Task: estimate the rev-vdW-DF2//r2SCAN+rVV10 result for the reaction BuSH → SBu* + H* (by S-H scission, with the H going to the surface's O; BuSH = butanethiol) on Mo(110), with half a layer of O in threefold hollows (2×1) (1.12 nm² cell) (remark: r2SCAN+rVV10 missed its lab check on barriers).
Answer: activation barrier (from the adsorbed state) 0.28 eV and transition-state energy (relative to the separated reactants) -1.01 eV

Q: What does DFT (r2SCAN) give for a Ga atom (bonded to 5 O; 3.73 Å from the defect) at an O vacancy (charge +2; the missing O was bonded to 2 In and 2 Zn; nearest metals In at 2.2 Å, Zn at 2.3 Å, Zn at 2.4 Å, In at 2.5 Å and In at 3.4 Å) in a-In–Ga–Zn–O with cation ratio In:Ga:Zn = 4:2:3 (remark: such values missed their lab check; a learned potential made the glass)?
A: The quadrupole coupling C_Q of ⁷¹Ga is -12.6 MHz and the field-gradient asymmetry η is 0.73.

Task: estimate the ωB97X-D3(BJ) result for gaseous ReOBr⁺ (quartet, cation of: bromooxorhenium).
Answer: Re-O distance 1.647 Å, Re-Br distance 2.301 Å and Br-Re-O angle 130 degrees

Task: estimate the LAK on r2SCAN geometries result for an O atom (bonded to 2 In and 2 Ga; 3.20 Å from the defect) at interstitial H (charge -1; as H on metal; nearest metals Zn at 1.7 Å, Ga at 1.8 Å, Zn at 2.2 Å, Ga at 2.9 Å and Ga at 3.1 Å) in a-InGaZnO4 (low density, 5.53 g/cc) (remark: such values missed their lab check; a learned potential made the glass; usually not the lowest form at this charge).
Answer: quadrupole coupling C_Q of ¹⁷O 2.71 MHz

Q: What does CCSD(T)//ωB97X-D3(BJ) give for the gas-phase dissociative electron attachment e⁻ + IrCl2Br2 → IrCl2Br + Br⁻ (remark: not checked against measurements; a ground state's spin is unsure)?
A: The thermochemical threshold energy at 0 K is -1.58 eV.

Task: estimate the ωB97M-V/SMD//B3LYP-D4 result for Si–Si bond breaking by F⁻ attack on SiH2(OH)-Si(SiH3)3 in water (cluster model for Si) (3 further explicit waters, etchant at 1 mol/L, associative path) (remark: this method missed its lab check; the change with temperature is unreliable; B3LYP-D4 and ωB97M-V disagree, so the saddle may be misplaced).
Answer: Gibbs energy barrier at 80 °C (largest rise from the reactants or any minimum reached first) 50.9 kJ/mol and log10 of the Eyring rate per bond in s⁻¹ (80 °C, 1 mol/L of etchant) 5.3

Q: What does rev-vdW-DF2 give for CH3CH(CH2)CH3 overlayer on Al3Sc(111) with both Al and Sc exposed (1.16 nm² cell)?
A: The work function (3.4 per nm²) is 3.69 eV, the mean Bader charge per adsorbate (3.4 per nm²) is -0.77 e, the work function (4.3 per nm²) is 3.55 eV, the mean Bader charge per adsorbate (4.3 per nm²) is -0.76 e, the work function (5.2 per nm²) is 3.35 eV and the mean Bader charge per adsorbate (5.2 per nm²) is -0.77 e.

Q: What does rev-vdW-DF2 give for the band of the O-H stretch of OH bonded to two Al (the highest in wavenumber of 3 such; one mode per cell) on amorphous Al2O3 with 7.2 OH per nm² (1.1 nm² cell) (remark: one small patch, and a learned potential made the glass)?
A: The mean length of the stretching bonds is 0.968 Å.